Simulation summary

According to r2SCAN+rVV10, the etch step (*Si)3Si• + HCl(g) → (*Si)3SiCl + H(g) (the dangling bond taking Cl from HCl) on Si(111) terminated with one F per outermost Si atom (1.15 nm² cell) has a ZPE correction to E_a (from the adsorbed state) of -0.15 eV, a change in zero-point energy from the separated reactants to the transition state of -0.12 eV, a ΔZPE of adsorption before reaction of 0.03 eV and a zero-point contribution to the reaction energy with reactants and products both at infinite separation of -0.14 eV.
At the r2SCAN+rVV10 level, the reaction O-Hf(NEtMe)3* + AcOH → O-Hf(NEtMe)2(OAc)* + HNEtMe (co-reactant's ligand exchange; following O-H* + Hf(NEtMe)4 → O-Hf(NEtMe)3* + HNEtMe; the grafted Hf is bonded to one O and one OH of the surface) on alpha-cristobalite SiO₂ (101) surface, single silanol coverage 4.9 /nm² (1.63 nm² cell) (remark: the saddle may be that of another motion) shows a zero-point vibrational contribution to the activation energy out of the adsorbed precursor state of 0.00 eV and a ZPE contribution to the saddle-point energy relative to the separated reactants of 0.03 eV.
According to r2SCAN+rVV10, the etch step (*N)2(*NH)Si(NH2) + HF(g) → (*N)2(*NH)SiF + NH3(g) (HF replacing NH2, with a neighbouring group of the surface as the proton's relay) on β-Si₃N₄(0001) surface with 6.0 NH₂ and 6.0 NH groups per nm² (1.50 nm² cell) (remark: the saddle covers only a later part of the step) has a ZPE correction to E_a (from the adsorbed state) of -0.03 eV and a change in zero-point energy from the separated reactants to the transition state of 0.05 eV.
At the r2SCAN+rVV10 level, the etch step (*Ge)2SiCl2 + HCl(g) → (*Ge)SiCl3 + *GeH (HCl breaking the Si-Ge back bond; once the site has reacted with 1 HCl) on chlorine-passivated Si₀.₅Ge₀.₅(100)-2×1 surface with a single Cl bonded to every dimer atom (at the Si that starts bonded to Cl at 2.05, Cl at 2.07, Ge at 2.40 and Ge at 2.41 Å, whose 2.41 Å bond breaks, 1.22 nm² cell) (remark: includes the strain of a crowded layer; one random arrangement of the alloy) shows a barrier ZPE correction (referenced to the adsorbed initial state) of -0.07 eV, a vibrational zero-point correction to the saddle-point energy relative to the infinitely separated reactants of -0.05 eV and a ΔZPE for reactant adsorption of 0.02 eV.
At the r2SCAN+rVV10 level, the reaction BH2* → BH* + H* (decomposition of an adsorbed fragment; the group's H moves to a surface Ge atom that is two bonds from its site, and its B atom bonds to a surface Ge atom that is bonded to its site) at the two atoms of one dimer (Ge-BH2 and Ge-H) on otherwise clean Ge(001)-2×1, strained by −3.0% in its plane (2.41 nm² cell) (remark: the surface rearranged as it relaxed) shows a zero-point vibrational energy correction to the barrier height of -0.11 eV and a ZPE correction to the reaction energy of -0.05 eV.